Computed values

compound, case, theory, remark, result
"initially bare Cu(110), after adsorbing 16.7 Cl per nm²", "reaction 1/2 Cl2(g) → Cl(surface), 0.72 nm² cell", r2SCAN+rVV10, "this method missed its lab check; a rebuilt layer, which a real surface needn't reach", average reaction energy from zero to this coverage -1.74 eV; ΔEr averaged over the coverage interval starting at 11.2 nm⁻² and ending at this coverage -1.23 eV
"initially bare wurtzite ZnO(10-10), after replacing 1.5 O per nm² by S", "reaction O(surface) + H2S(g) → S(surface) + H2O(g), 1.34 nm² cell", RPBE//r2SCAN+rVV10, not checked against measurements, average reaction energy from zero to this coverage -1.11 eV; ΔEr averaged over the coverage interval starting at 0.7 nm⁻² and ending at this coverage -1.11 eV
"hydroxylated monoclinic ZrO2(-111), with 4.5 bridging OH per nm², after replacing 0.8 OH per nm² by Br", "reaction OH(surface) + 1/2 Br2(g) → Br(surface) + 1/2 O2(g) + 1/2 H2(g), 1.33 nm² cell", r2SCAN+rVV10, not checked against measurements, average reaction energy from zero to this coverage 1.21 eV
"bare Al(110) following nitrogen adsorption, 6.7 × 10¹⁴ cm⁻² N added", "reaction NH3(g) → N(surface) + 3/2 H2(g), cell area 0.90 nm²", rev-vdW-DF2//r2SCAN+rVV10, "r2SCAN+rVV10 missed its lab check; a rebuilt layer, which a real surface needn't reach", average reaction energy from zero to this coverage -0.94 eV
"F-covered GaN(10-10) at a coverage of 18.3 F atoms/nm², starting from the clean surface", "reaction HF(g) → F(surface) + 1/2 H2(g), cell area 0.99 nm²", HSE06//r2SCAN+rVV10, "not checked against measurements; a rebuilt layer, which a real surface needn't reach", average reaction energy from zero to this coverage -0.23 eV
"initially bare Si0.5Ge0.5(100), with buckled dimers (p(2×2)), after adsorbing 3.3 HCl per nm²", "reaction HCl(g) → HCl(surface, split or whole), cell area 1.23 nm²", RPBE//r2SCAN+rVV10, r2SCAN+rVV10 missed its lab check on metals; one random arrangement of the alloy, average reaction energy from zero to this coverage -1.86 eV; ΔEr averaged over the coverage interval starting at 1.6 nm⁻² and ending at this coverage -1.91 eV
"I-covered NiAl(110) at a coverage of 13.0 I atoms/nm², starting from the clean surface", "reaction 1/2 I2(g) → I(surface), cell area 0.92 nm²", rev-vdW-DF2//r2SCAN+rVV10, "r2SCAN+rVV10 missed its lab check; a rebuilt layer, which a real surface needn't reach", average reaction energy from zero to this coverage -0.78 eV; ΔEr averaged over the coverage interval starting at 8.7 nm⁻² and ending at this coverage 0.14 eV
reorganized form of the bare monoclinic HfO2 (001) facet after removal of 11.4 O/nm² and addition of 2 F in place of each, "reaction O(surface) + 2 HF(g) → 2 F(surface) + H2O(g), cell area 1.05 nm²", RPBE//r2SCAN+rVV10, "not checked against measurements; a rebuilt layer, which a real surface needn't reach", average reaction energy from zero to this coverage -1.28 eV; ΔEr averaged over the coverage interval starting at 8.5 nm⁻² and ending at this coverage -0.66 eV
"initially bare AlN(10-10), after adsorbing 19.4 F per nm²", "reaction F(g) → F(surface), 0.93 nm² cell", RPBE//r2SCAN+rVV10, "not checked against measurements; a rebuilt layer, which a real surface needn't reach", average reaction energy from zero to this coverage -4.40 eV
"bare W(110) following oxygen adsorption, 28.3 × 10¹⁴ cm⁻² O added", "reaction H2O(g) → O(surface) + H2(g), cell area 0.85 nm²", rev-vdW-DF2//r2SCAN+rVV10, "r2SCAN+rVV10 missed its lab check; a rebuilt layer, which a real surface needn't reach", average reaction energy from zero to this coverage -0.96 eV
"initially bare diamond(100), with symmetric dimers (2×1), after adsorbing 19.8 H per nm²", "reaction 1/2 H2(g) → H(surface), 1.01 nm² cell", RPBE//r2SCAN+rVV10, "r2SCAN+rVV10 missed its lab check on metals; a rebuilt layer, which a real surface needn't reach; r2SCAN+rVV10's magnetism here may be an artefact", average reaction energy from zero to this coverage -1.35 eV; ΔEr averaged over the coverage interval starting at 15.8 nm⁻² and ending at this coverage 0.38 eV
"4H-SiC(0001), with one H on each top Si atom, after adsorbing 2.0 H per nm²", "reaction 1/2 H2(g) → H(surface), cell area 0.98 nm²", rev-vdW-DF2//r2SCAN+rVV10, "r2SCAN+rVV10 missed its lab check on metals; a rebuilt layer, which a real surface needn't reach; on the hexagonally stacked one of this polytype's two terraces", average reaction energy from zero to this coverage 0.67 eV
"NiSi(010) (Pnma, b < a and b < c) with 10.6 I atoms per nm² adsorbed on the clean surface", "reaction I(g) → I(surface), cell area 1.13 nm²", RPBE//r2SCAN+rVV10, "not checked against measurements; a rebuilt layer, which a real surface needn't reach; the starting surface has a lower form", average reaction energy from zero to this coverage -1.48 eV
"Mo(110), with half a layer of O in threefold hollows (2×1), after adsorbing 14.3 F per nm²", "reaction F(g) → F(surface), 1.12 nm² cell", r2SCAN+rVV10, "this method missed its lab check; a rebuilt layer, which a real surface needn't reach", average reaction energy from zero to this coverage -4.44 eV
initially clean beta-Si3N4(10-10) with 3 O substituted for 2 N at each of 2.3 × 10¹⁴ sites/cm², "reaction 2 N(surface) + 3 H2O(g) → 3 O(surface) + 2 NH3(g), cell area 1.32 nm²", RPBE//r2SCAN+rVV10, "not checked against measurements; a rebuilt layer, which a real surface needn't reach", average reaction energy from zero to this coverage -6.55 eV; ΔEr averaged over the coverage interval starting at 1.5 nm⁻² and ending at this coverage -6.22 eV
"initially bare Ir(111), after adsorbing 5.2 Cl per nm²", "reaction Cl(g) → Cl(surface), 0.76 nm² cell", rev-vdW-DF2//r2SCAN+rVV10, r2SCAN+rVV10 missed its lab check, average reaction energy from zero to this coverage -3.09 eV